First-principles data

| compound | space group | functional | result |
|---|---|---|---|
| Na3TaO4 | I-43m | r²SCAN | volume per atom 12.0 Å^3/atom |
| Ge$_2$S$_3$ | P2$_1$/c, No. 14 | r²SCAN | magnetic moment 0.00 μB per atom |
| Mg15CdO16 | Im-3m | the study of doping limits (r2SCAN, against HSE06's band edges) | E$_{pin}$(p-type) − E$_{VBM}$ 0.24 eV |
| Ga$_2$AlP$_3$ | Cmc2$_1$, No. 36 | HSE06 | calculated bandgap 2.32 eV |
| (010)-oriented Sc$_5$Ge$_2$S$_3$ surface | Cmmm, No. 65 | r²SCAN | r2SCAN molecular adsorption energy of H$_2$ -0.16 eV |
| Cs$_6$AlSb$_3$ | P2$_1$/m, No. 11 | r2SCAN+rVV10 | bulk modulus B 15 GPa |
| Ba$_3$O(O$_2$)$_2$ | I4mm, No. 107 | the study of doping limits (r2SCAN, against HSE06's band edges) | E$_{pin}$(p-type) − E$_{VBM}$ 0.24 eV |
| LaPd$_6$Sn | Fm$\bar{3}$m, No. 225 | r²SCAN | bulk modulus B 140 GPa |